Calculated properties

crystal, symmetry, system, theory, remark, result
CaF2-type NiSi2, -, -, DFT (LDA), -, lowest ω_opt(Γ) (< 0 if imaginary) 313.9 cm⁻¹
CaAg6Si2, P4/mmm, -, DFT (PBEsol), -, lowest ω_opt(Γ) (< 0 if imaginary) 80.66 cm⁻¹
Sr2ZrTaO6, Fm-3m, -, MACE-MPA-0 (machine-learned potential), -, lowest ω_opt(Γ) (< 0 if imaginary) -138.9 cm⁻¹
YPt2Ge2, P4/nmm, at 12 GPa, DFT (r2SCAN), -, lowest ω_opt(Γ) (< 0 if imaginary) 59.01 cm⁻¹
BaMn2Si2, I4/mmm, -, hybrid DFT (HSE06), doubtful: it relaxed to a cell whose proportions differ from the given one's by over 8%, lowest ω_opt(Γ) (< 0 if imaginary) 120.9 cm⁻¹
TiV4Mo, F-43m, -, DFT (PBEsol), -, lowest ω_opt(Γ) (< 0 if imaginary) 169.2 cm⁻¹
Zr2WRu3Si3, Amm2, -, MACE-MPA-0 (machine-learned potential), -, lowest ω_opt(Γ) (< 0 if imaginary) 89.23 cm⁻¹
Nb3TeBr7, P3m1, -, SevenNet-l3i5+D3(BJ) (machine-learned potential), -, lowest ω_opt(Γ) (< 0 if imaginary) 59.16 cm⁻¹
CsNa2P, Fm-3m, -, DFT (LDA), -, lowest ω_opt(Γ) (< 0 if imaginary) 86.91 cm⁻¹
BiSb3P4Te4, P1, -, MACE-MPA-0+D3(BJ) (machine-learned potential), -, lowest ω_opt(Γ) (< 0 if imaginary) 27.30 cm⁻¹
In2Al4N3Sb3, P3m1, -, PET-OMat-S (machine-learned potential), -, lowest ω_opt(Γ) (< 0 if imaginary) -26.98 cm⁻¹
CO2, P42/mnm, at 1 GPa, HSE06+D3, -, lowest ω_opt(Γ) (< 0 if imaginary) 101.6 cm⁻¹
Cu6SnGe, P4/mmm, -, hybrid DFT (HSE06), -, lowest ω_opt(Γ) (< 0 if imaginary) 86.76 cm⁻¹
HfPd2In, P4/mmm, "+1.5% uniaxial strain along [100], other dimensions held", PET-OMat-S (machine-learned potential), -, lowest ω_opt(Γ) (< 0 if imaginary) 74.29 cm⁻¹
Sc4GaC2Sb, P-6m2, -, PET-OMat-S (machine-learned potential), -, lowest ω_opt(Γ) (< 0 if imaginary) 67.28 cm⁻¹
Cs2LiNF6, Fm-3m, at 9 GPa, DFT (PBEsol), -, lowest ω_opt(Γ) (< 0 if imaginary) -307.9 cm⁻¹
BaSr2CaMg4Co4Sn8, I4/mmm, -, DFT (PBEsol), -, lowest ω_opt(Γ) (< 0 if imaginary) -41.26 cm⁻¹
Sr3Al3Si2SbO14, P321, -, DFT (PBEsol), -, lowest ω_opt(Γ) (< 0 if imaginary) 67.51 cm⁻¹; ⟨ε∞⟩ 3.144; long-wavelength refractive index n∞ averaged over polarisation directions 1.773; Δn (ne − no) 0.010
Mo2Ru5, R-3m, -, PET-OMAD-S (machine-learned potential), -, lowest ω_opt(Γ) (< 0 if imaginary) 52.92 cm⁻¹
Mg2HgSe2Te, Cm, -, PET-OMat-S (machine-learned potential), -, lowest ω_opt(Γ) (< 0 if imaginary) 31.09 cm⁻¹
YRh4Si6, I-42m, -, PET-OMat-S (machine-learned potential), -, lowest ω_opt(Γ) (< 0 if imaginary) 66.71 cm⁻¹
TaMo2, P63/mmc, -, MACE-MPA-0 (machine-learned potential), -, lowest ω_opt(Γ) (< 0 if imaginary) 59.47 cm⁻¹
Sc4HfTaCo6, I4/mmm, -, SevenNet-0 (machine-learned potential), -, lowest ω_opt(Γ) (< 0 if imaginary) 45.19 cm⁻¹
AgCuIn2S4, I-42m, -, DFT (PBEsol), -, lowest ω_opt(Γ) (< 0 if imaginary) 48.04 cm⁻¹; reflectance (589 nm) 25.00 %; 589 nm refractive index 2.754; Im(ñ) at 589 nm 0.772; 193 nm refractive index 2.013; Im(ñ) at 193 nm 1.888